{"formula": "GeSi3O8", "sg": "P2/m", "xc": "DFT-PBEsol", "lattice parameter a [Å]": 4.248, "b-axis lattice constant [Å]": 2.730, "lattice parameter c [Å]": 8.520}
{"formula": "L12 Pt3Zn", "sg": "Pm-3m", "case": "(111) surface, 4.5 Å film", "xc": "DFT-PBEsol", "E_vac − EF [eV]": 5.41}
{"formula": "LuNbO4", "sg": "P2/c", "xc": "DFT-PBE", "average distance between Nb and its 6 nearest neighbours [Å]": 2.040}
{"formula": "Sn2SSe2Te", "sg": "Pm", "case": "sheet, 2 layers", "xc": "PBEsol+D3(BJ)", "DOS within ~0.2 eV of EF [states/eV per atom]": 0.112}
{"formula": "MnFeNi2", "sg": "Pmmm", "case": "(110) slab, 6.0 Å thick film", "xc": "DFT (LDA)", "remark": "not the ground state", "calculated VBM–CBM gap [eV]": 0.00}
{"formula": "LiC6", "sg": "P6/mmm", "case": "(10-10) surface, 14.9 Å film", "xc": "DFT (r2SCAN)", "E_vac − EF [eV]": 5.59}
{"formula": "ordered InSe0.5S0.5", "sg": "R3m", "case": "ultrathin sheet, 2L", "xc": "optB88-vdW", "remark": "doubtful", "conduction band minimum below the vacuum level [eV]": 5.30}
{"formula": "Zr2CS MAX phase", "sg": "P63/mmc", "case": "neutral antisite C on the S sublattice, 32-atom cell, μi = μi(pure element)", "xc": "DFT-PBEsol", "defect formation enthalpy ΔHf [eV]": 3.86}
{"formula": "Hf2ZrS5Se", "sg": "P3m1", "xc": "MACE-MPA-0+D3(BJ) (machine-learned potential)", "ΔHf [eV/atom]": -1.62}
{"formula": "WC", "sg": "F-43m", "xc": "DFT-PBE", "DOS within ~0.4 eV of EF [states/eV per atom]": 0.560}
{"formula": "TiMoS3Se", "sg": "P3m1", "case": "neutral Se vacancy, 24-atom cell", "xc": "r2SCAN+D3(BJ)", "remark": "doubtful: the average over energy may be far from the value at the Fermi level itself, and can even change the other way", "DOS within ~0.4 eV of EF [states/eV per atom]": 0.179}
{"formula": "NbW3S5Se3", "sg": "Cm", "case": "ultrathin sheet, 2L", "xc": "DFT (r2SCAN)", "remark": "doubtful", "E_vac − EF [eV]": 5.68}
{"formula": "KNaTa2O6", "sg": "R3", "xc": "rSCAN", "hole effective mass (harmonic mean over directions) [m_e]": 4.141}
{"formula": "WMo5", "sg": "P2/m", "xc": "DFT-PBEsol", "minimum distance between any two atoms [Å]": 2.707}
{"formula": "LiCuBr2", "sg": "Pmn21", "case": "(100) slab, 8.0 Å thick film", "xc": "HSEsol", "conduction band minimum below the vacuum level [eV]": 2.71}
{"formula": "HfSnGe2O8", "sg": "Cm", "xc": "DFT (r2SCAN)", "calculated VBM–CBM gap [eV]": 2.70}